| compound | space group | functional | energy separation between the two highest valence bands [eV] |
|---|---|---|---|
| Bi2 O1 S1 Sr5 | P4/mmm | r²SCAN+rVV10 | 0.00 |